Crystal & Space group & Case & Theory & Result \\
\hline
Y2Zr3Ge4 & Pnma & - & LDA & E_form -0.98 eV atom⁻¹ \\
Zr5TaSi4 & P4/m & (100) surface & r2SCAN+rVV10 & vacuum work function 3.63 eV \\
CaHf4N6 & Cmcm & neutral N vacancy (V_N), at the N-rich extreme & r²SCAN & energy of formation 2.46 eV \\
Cs24Pr7YSb16O48 & P-3m1 & - & r²SCAN & density 5.20 g cm⁻³; ΔE vs. competing phases 0 meV atom⁻¹ \\
CaAl4 & I4/mmm & (112) slab & r²SCAN & surface formation energy 0.74 J/m² \\
ZnAlAsS & Pmn21 & - & r2SCAN+rVV10 & bulk modulus B0 77 GPa \\
maricite-type AgMgVO4 & - & - & HSE06 & theoretical smallest direct gap 4.00 eV; density 4.85 g cm⁻³; ΔE vs. competing phases 13 meV atom⁻¹ \\
Au2CdIn2 & P63/mmc & - & r²SCAN & density 10.57 g cm⁻³; ΔE vs. competing phases 27 meV atom⁻¹; crystal binding energy relative to isolated atoms 2.79 eV atom⁻¹; total DOS at the Fermi energy 0.36 per eV per atom \\